We ran SevenNet-0 (machine-learned potential) on Ag2ZnSnS4 (I-4) and found that its energy of formation is -0.39 eV per atom.
We ran r2SCAN meta-GGA on Li2ScInO4 (I-4m2) and found that its energy of formation is -2.58 eV per atom.
We ran TPSS on Mo3ReSe8 (Pmm2) (remark: doubtful: it includes the strain energy of another functional's geometry) and found that its energy of formation is -0.54 eV per atom.
We ran MACE-MPA-0 (machine-learned potential) on IrCuAl2 (#123) and found that its energy of formation is -0.58 eV per atom.
We ran DFT (PBE) on LaY2AlO6 (P3m1) and found that its energy of formation is -3.06 eV per atom.
We ran DFT (PBE) on Sr2CdP2 (#72) and found that its energy of formation is -0.86 eV per atom.
When a sheet of Ga3TeSeS is calculated with MACE-MPA-0 (machine-learned potential), the energy of formation is -0.54 eV per atom.
We ran DFT-LDA on PdNiSi2 (#11) (remark: doubtful: it includes the strain energy of another functional's geometry) and found that its energy of formation is -0.58 eV per atom.